manganese aluminum germanide Mn₃Al₂Ge (space group Cmmm, orthorhombic), (010) surface | r2SCAN | surface energy 1.23 J/m2
potassium cobalt nitride KCoN (space group P2₁/c, monoclinic), (021) surface | r2SCAN (remark: may be polar) | surface energy 0.44 J/m2
Gd2PtGe2 (space group C2/m), (001) surface | r2SCAN | surface energy 1.10 J/m2
nickel diarsenide (space group C2/c, monoclinic), (111̄) surface, no spin | r2SCAN | surface energy 1.03 J/m2
spinel copper thiochromite, (311) surface | r2SCAN | surface energy 0.85 J/m2
manganese gallium fluoride MnGaF₅ (space group C2/c, monoclinic), (112̄) surface | r²SCAN+U | surface energy 0.43 J/m2
Ag2CdSiTeS3 (space group Cm), (110) surface | r2SCAN | surface energy 0.38 J/m2
Ti-Ru compound Ti₃Ru (space group Immm, orthorhombic), (011) surface | r2SCAN | surface energy 2.29 J/m2
C₂CaO₆Sr (space group Pmc2₁, orthorhombic), (011) surface | r²SCAN+rVV10 | surface energy 0.69 J/m2
platinum tin antimonide Pt₂SnSb₃ (space group P2₁, monoclinic), (111̄) surface | r2SCAN | surface energy 0.93 J/m2
Ce-Ni-Zn compound CeNi₆Zn₆ (space group Immm, orthorhombic), (011) surface, no spin | r2SCAN | surface energy 1.45 J/m2
F₂Hg₃S₂ (space group I2₁3, cubic), (110) surface | r²SCAN+rVV10 (remark: may be polar) | surface energy 0.71 J/m2
strontium silver oxide Sr₂Ag₂O₅ (space group Pna2₁, orthorhombic), (011) surface | r²SCAN+U+rVV10 | surface energy 0.92 J/m2
rubidium dysprosium oxide Rb₃DyO₃ (space group C2/m, monoclinic), (110) surface | r²SCAN+rVV10 | surface energy 0.44 J/m2
BeCaHP (space group P3m1, trigonal), (011̄3) surface | r2SCAN | surface energy 1.06 J/m2
In2AsP (space group P-4m2), (111) surface | r2SCAN | surface energy 0.83 J/m2
Ti5VC6 (space group C2/m), (131) surface | r2SCAN | surface energy 1.63 J/m2
cadmium zinc telluride Cd₄ZnTe₅ (space group I4̄, tetragonal), (310) surface | r²SCAN+rVV10 | surface energy 0.48 J/m2
V3Ru4Si (space group R-3m), (10-11) surface | r2SCAN | surface energy 2.69 J/m2
LaNiGa (space group Pnma), (201) surface, no spin | r2SCAN | surface energy 1.11 J/m2
Fe13Pt3 (space group Amm2), (111) surface | r2SCAN | surface energy 2.26 J/m2
cubic Sr2Si (space group Fm-3m), (331) surface | r2SCAN | surface energy 0.58 J/m2
LiYAsH (space group P4/nmm), (001) surface | r²SCAN+rVV10 | surface energy 0.58 J/m2
yttrium scandate (space group Pnma, orthorhombic), (100) surface | r2SCAN | surface energy 1.43 J/m2
B2 TiZn (space group Pm3̄m, cubic), (310) surface | r2SCAN | surface energy 2.20 J/m2
cadmium zinc telluride Cd₃ZnTe₄ (space group I4̄2m, tetragonal), (103) surface | r²SCAN+rVV10 | surface energy 0.52 J/m2
Rh-Pd compound Rh₈Pd (space group I4/mmm, tetragonal), (110) surface | r2SCAN | surface energy 2.43 J/m2
CaF2-type platinum dialuminide, (110) surface | r2SCAN | surface energy 1.50 J/m2
lithium magnesium germanide Li₄MgGe (space group P6/mmm, hexagonal), (101̄3) surface | r2SCAN | surface energy 0.71 J/m2
thulium manganese silicide TmMn₄Si₂ (space group P4₂/mnm, tetragonal), (310) surface | r2SCAN | surface energy 1.81 J/m2
PbZnF6 (space group R-3), (01-12) surface | r2SCAN | surface energy 0.37 J/m2
lead titanium oxide PbTi₂O₆ (space group C2/m, monoclinic), (101̄) surface | r²SCAN+U | surface energy 0.86 J/m2